Calculated properties

r2SCAN meta-GGA run on Fe2CoZnN (P4/mmm) finished: avg. Im ε_inter for λ from 800 to 2500 nm = 29
r2SCAN meta-GGA run on Y2ScGa6 (P6/mmm) finished: avg. Im ε_inter for λ from 800 to 2500 nm = 12